Computed values

1. BiMg2I (space group I-42d): r2SCAN+rVV10 mass density 4.35 g/cc, energy relative to competing phases 154 meV per atom, E_coh 2.39 eV/atom